* Sn on Ga's site with added H near the interface of amorphous Al2O3 on β-Ga2O3(-201), at a depth of 0.5 Å inside the β-Ga2O3, measured from interface 1: HSE06 (remark: one site in one model; includes a wider rearrangement of the stack; not checked against measurements) binding energy (positive if bound) relative to interstitial H 4.3 Å into the β-Ga2O3 (Fermi level at the CBM of β-Ga2O3) 1.87 eV